DFT results

* Ba2CuZn (Amm2): PBEsol density of states N(E) averaged over approximately E_F ± 0.2 eV 0.807 states/eV per atom, ⟨v_F⟩ 3.462 10⁵ m/s, G_H 7.36 GPa, Young's modulus (Voigt–Reuss–Hill average) 19.50 GPa, VRH Poisson's ratio 0.325, isotropic aggregate V_P 2.327 km/s
* Hf2TiSiO8 (Cmm2), neutral O vacancy (site 3 of 4), 24-atom cell: PBEsol (remark: doubtful: the cell isn't fully relaxed) total magnetic moment per cell 1.234 μB, highest spin magnetic moment among all atomic sites 0.794 μB
* Ag2In2SO3 (Pm, #6): PBEsol computed HOMO-LUMO gap 0.000 eV
* Fe3Co2Ni (P4mm, #99): HSE06 net spin moment 2.18 μB/atom